Calculated properties

crystal & space group & method & remark & maximum zone-center phonon frequency (no LO-TO splitting) [cm-1] \\
\hline
Ga2Te5 (digallium pentatelluride) & I4/m, no. 87 & HSE12 & without LO-TO splitting & 240 \\